Compound; Space group; System; Theory; Distance between Nb and its nearest neighbor As in the +2 charge state [Å]; Displacement of Nb from the lattice site in charge state +2 [Å]; Distance between Nb and its nearest neighbor As in the +1 charge state [Å]; Displacement of Nb from the lattice site in charge state +1 [Å]; Distance between Nb and its nearest neighbor As in the 0 charge state [Å]; Displacement of Nb from the lattice site in charge state 0 [Å]
Al8SbAs7; F-43m; niobium incorporated on the aluminum sublattice (Nb_Al), ordered alloy, 16e, As×4 at 2.48 Å on average; DFT (r2SCAN); 2.50; 0.07; 2.55; 0.05; 2.58; 0.02